Simulation summary

DFT (PBEsol) predicts that V2C (P-3m1) (remark: doubtful) has a Fermi velocity averaged over the Fermi surface of 2.015 10⁵ m/s. PBE+SOC gives ordered AgIn0.5Ga0.5 (P4/mmm) (remark: doubtful) a Fermi velocity averaged over the Fermi surface of 11.10 10⁵ m/s. optB88-vdW predicts that Ga3Rh (Pm-3m) (in the RhAl3 lattice) (remark: doubtful) has a Fermi velocity averaged over the Fermi surface of 4.727 10⁵ m/s. DFT (PBEsol) predicts that CuNi (I4_1/amd) has a Fermi velocity averaged over the Fermi surface of 2.052 10⁵ m/s. PW91 predicts that AuCu3-type In3Y (Pm-3m) (under an applied pressure of 8 GPa) (remark: doubtful) has a Fermi velocity averaged over the Fermi surface of 6.684 10⁵ m/s. r2SCAN meta-GGA predicts that AlZn (Fd-3m) has a Fermi velocity averaged over the Fermi surface of 13.61 10⁵ m/s. DFT-LDA predicts that CsCl-type CuPd has a Fermi velocity averaged over the Fermi surface of 3.724 10⁵ m/s. DFT (PBE) predicts that L12 CuAu3 has a Fermi velocity averaged over the Fermi surface of 9.018 10⁵ m/s.